PET-OMAD-S (machine-learned potential) run on Mg3S2Te in Immm finished: lowest zone-centre optic mode frequency (negative when imaginary) = 52.25 cm^-1